* Cr6IrRh (Pm-3), biaxial ε∥ = +2%, (001) plane: DFT (r2SCAN) density 10.14 g/cm³, mean distance to the nearest neighbour 2.345 Å, shortest distance from Ir to its first shell of neighbours 2.562 Å, longest distance from Ir to its first shell of neighbours 2.605 Å, strain normal to the (001) plane -1.562 %
* Rb2SnH5F (I4mm), +0.75% uniaxial strain along [100]: PET-OMat-S (machine-learned potential) volume 18.6 Å³ per atom
* Ge2MgSSe2 (P-3m1): WC hole mass (harmonic mean over directions) 0.199 m_e
* LiNaS2Zn (P3m1), at the lattice parameters of NaLiZnSe2: DFT (r2SCAN) hole mass (harmonic mean over directions) 0.794 m_e
* MnAu3Cd (P21/m): hybrid DFT (HSE06) formation energy -0.27 eV per atom
* S2Se3TeW3 (Cm), [100]–[010] shear strain: +4.5%: GFN1-xTB (tight binding) (remark: doubtful: it relaxed to a cell whose proportions differ from the given one's by over 8%) mean electron effective mass 0.53 electron masses
* Pb2SSnTe2 (C2/m), ordered, space group C2/m: MS1 (remark: doubtful: it includes the strain energy of another functional's geometry) formation energy -0.33 eV per atom
* C22H15I2O6P (P1): PBEsol+D3(BJ) (remark: doubtful) hole mass (harmonic mean over directions) 2.361 m_e